Calculated properties

Task: estimate the rev-vdW-DF2 result for (CH3)3CNH2 adsorbed on Cl-precovered Rh(111) with 6.0 Cl atoms per nm² (1.01 nm² cell) (remark: this method missed its lab check on clean surfaces).
Answer: adsorption energy (negative if bound) -1.23 eV and change in adsorption energy from the clean surface (positive if weaker) 0.21 eV

Q: What does RPBE//rev-vdW-DF2 give for SiH3Cl adsorbed on Si-terminated CoSi2(111) precovered with 2.7 Me-amd per nm² (1.49 nm² cell, Me-amd: N,N'-dimethylacetamidinate) (remark: the same calculation in rev-vdW-DF2 missed its lab check on clean surfaces; the layer has a lower arrangement that the search missed)?
A: The adsorption energy (negative if bound) is 0.43 eV.

Task: estimate the optB88-vdW//rev-vdW-DF2 result for Si2H6 adsorbed on Si-terminated PtSi(011) (b < a < c) precovered with 5.1 F nm⁻² (1.58 nm² cell) (remark: the same calculation in rev-vdW-DF2 missed its lab check on clean surfaces; it may split as it lands).
Answer: adsorption energy (negative if bound) -0.50 eV and change in adsorption energy from the clean surface (positive if weaker) -0.06 eV

Q: What does ωB97M-V//r²SCAN+rVV10 give for Hf(NEtMe)4 adsorbed on fluorinated bixbyite Y2O3(111), with 3.1 bridging F per nm² (coverage 0.52 per nm², intact) (remark: not checked against measurements)?
A: The adsorption energy (negative if bound) is -2.41 eV.

Task: estimate the RPBE//rev-vdW-DF2 result for Ru(acac)2(CO)2 adsorbed on Ru(10-15) precovered with 5.9 Si per nm² (1.69 nm² cell, acac: acetylacetonate) (remark: the same calculation in rev-vdW-DF2 missed its lab check on clean surfaces).
Answer: adsorption energy (negative if bound) 0.88 eV

Q: What does rev-vdW-DF2 give for N(CH3)3 on Al-terminated Ni2Al3(10-11) (remark: this method missed its lab check)?
A: The adsorption energy (negative if bound) is -1.11 eV and the formation energy (against CH4(g), NH3(g) and H2(g)) is 1.52 eV.

Q: What does RPBE-D3//r²SCAN+rVV10 give for SiMe3(NHSiMe3) adsorbed on Si0.5Ge0.5(100)-(2×1), with one Cl on each dimer atom (coverage 0.82 per nm², intact) (remark: not checked against measurements; one random arrangement of the alloy)?
A: The adsorption energy (negative if bound) is -0.48 eV.

Q: What does HSE06-D3//r²SCAN+rVV10 give for B2H6 on fluorinated anatase-phase TiO2(101) with terminal and bridging F densities of 5.2 and 5.2 nm⁻² (coverage 0.86 per nm², intact) (remark: not checked against measurements)?
A: The adsorption energy (negative if bound) is -0.28 eV.

Task: estimate the RPBE//rev-vdW-DF2 result for SiHCl3 on Co/Si-terminated CoSi(100) with preadsorbed acac (2.6 nm⁻²) (1.56 nm² cell, acac: acetylacetonate) (remark: the same calculation in rev-vdW-DF2 missed its lab check on clean surfaces).
Answer: adsorption energy (negative if bound) 0.20 eV

Q: What does rev-vdW-DF2 give for AlI3 adsorbed on the I-precovered (5.2 nm⁻²), Al/Sc-terminated Al3Sc(111) surface (1.16 nm² cell) (remark: this method missed its lab check on clean surfaces; an adsorbed state may be short-lived)?
A: The adsorption energy (negative if bound) is -0.73 eV and the change in adsorption energy from the clean surface (positive if weaker) is 1.79 eV.

Q: What does r²SCAN+rVV10 give for SiH2I2 adsorbed on bare Cu(100) (coverage 0.99 per nm², intact) (remark: this method missed its lab check; at best metastable, as a reacted form is lower in r2SCAN+rVV10)?
A: The adsorption energy (negative if bound) is -1.52 eV.

Task: estimate the RPBE-D3//r²SCAN+rVV10 result for octafluorocyclobutane adsorbed on α-cristobalite SiO2(101) with 4.9 F per nm² (coverage 0.61 per nm², intact) (remark: not checked against measurements).
Answer: adsorption energy (negative if bound) -0.21 eV